Task: estimate the r2SCAN result for Pd at the Σ7 (321)[-111] symmetric tilt grain boundary in fcc Cu (most stable site, one solute atom per 0.96 nm²).
Answer: smallest Pd-Cu spacing around the Pd solute 2.53 Å, Bader charge on the Pd solute atom -0.32 e and Voronoi cell volume of the Pd solute 13.8 Å³